Simulation summary

beta-titanium trichloride, cell parameters taken from ZrCl₃ | DFT-PBE | net moment: 0.0 μB/atom
MnF₂ (manganese(II) fluoride) (space group P4₂/mnm), cell parameters taken from FeF₂ | DFT (LDA) | net moment: 0.0 μB/atom
TaNbCo₄ (space group R3̄m), (0001) biaxial strain, ε = +4.5% | DFT-PBEsol | net moment: 0.3 μB/atom
Hf₂WVO₈ (space group Cmmm), (100) biaxial strain, ε = +1% | DFT-PBEsol | net moment: 0.2 μB/atom
brucite-type H₂NiO₂, (0001) biaxial strain, ε = +0.75% | vdW-DF-C09 | net moment: 0.4 μB/atom
TaReS₂Se₂ (space group P3m1) | r2SCAN+rVV10 | net moment: 0.1 μB/atom
NaFeS₂ (space group P4₁2₁2) | DFT-PBEsol | net moment: 0.0 μB/atom
NbTiO₄ (space group P4/mmm) | WC | net moment: 0.2 μB/atom
Cs₄CuNiF₈ (space group P4/mmm) | PBE+U | net moment: 0.2 μB/atom
NaCl-type gadolinium nitride, under 12 GPa pressure | DFT-PBEsol | net moment: 3.5 μB/atom; vs experiment: GdN (Fm-3m) at ambient pressure: saturation moment per atom 3.3 μB (0 K)
TiCrCN (space group P4/mmm), on the lattice of TiHfCN | DFT-PBE | net moment: 0.7 μB/atom
Sr₂RuNbO₆ (space group P4/mmm), +2% strain applied along the [110] axis | DFT-PBE | net moment: 0.1 μB/atom